{"compound": "Sn_Ti in Ti5Si3(0001) (Si/Ti-terminated, site depth 5.1 Å)", "method": "rev-vdW-DF2", "height of Sn above the clean surface's top atoms [Å]": -5.10, "displacement of Sn from the lattice site [Å]": 0.15, "distance from Sn to the nearest Si [Å]": 2.71, "distance from Sn to the nearest Ti [Å]": 3.01, "Bader charge of Sn [e]": -0.33, "largest displacement of a host atom [Å]": 0.31}
{"compound": "Sn in place of one Ti atom 2.2 Å below the TiN(100) surface", "method": "rev-vdW-DF2", "height of Sn above the clean surface's top atoms [Å]": -2.13, "displacement of Sn from the lattice site [Å]": 0.07, "distance from Sn to the nearest N [Å]": 2.14, "distance from Sn to the nearest Ti [Å]": 2.97, "Bader charge of Sn [e]": 1.96, "largest displacement of a host atom [Å]": 0.09}